Simulation summary

[r2SCAN + T-matrix and Boltzmann transport] zinc indium gallium oxide ZnInGaO4 in R3m, Ga vacancy, ordered host, defect charge -3, carrier scattering of phonons omitted, direction-averaged (remark: this method missed its lab check on dopants that give free carriers; the defect's scattering is probably a little low; the real, disordered material conducts heat much less well; a lower structure may have been missed; this charge state may not be the stable one): threshold defect concentration (lowering the lattice thermal conductivity at 300 K by 10%) = 1.9e+19 cm⁻³, threshold defect concentration (lowering the lattice thermal conductivity at 300 K by 50%) = 3.2e+20 cm⁻³
[r2SCAN + T-matrix and Boltzmann transport] cubic diamond (C), substitutional Ca impurity, -1 charge state with 1 unpaired e⁻, excluding scattering by free carriers (remark: this method missed its lab check on dopants that give free carriers; leaves out scattering by the defect's spin or reorientation): threshold defect concentration (lowering the lattice thermal conductivity at 300 K by 10%) = 1.2e+18 cm⁻³, threshold defect concentration (lowering the lattice thermal conductivity at 300 K by 50%) = 1.6e+19 cm⁻³
[HSE06 (partly with r2SCAN force constants) + T-matrix and Boltzmann transport] diamond-cubic Ge in Fd-3m, Au interstitial, defect charge +1, carrier-phonon scattering not included (remark: the same calculation in r2SCAN missed its lab check on dopants that give free carriers; rough, as an atom is too loosely held to be harmonic): threshold defect concentration (lowering the lattice thermal conductivity at 300 K by 10%) = 2.6e+18 cm⁻³, threshold defect concentration (lowering the lattice thermal conductivity at 300 K by 50%) = 5.9e+19 cm⁻³
[HSE06 (partly with r2SCAN force constants) + T-matrix and Boltzmann transport] 3C-SiC in F-43m, Sn replacing C, neutral charge state (remark: the same calculation in r2SCAN missed its lab check; may not be converged in the phonon mesh): threshold defect concentration (lowering the lattice thermal conductivity at 300 K by 10%) = 1.5e+18 cm⁻³, threshold defect concentration (lowering the lattice thermal conductivity at 300 K by 50%) = 3.7e+19 cm⁻³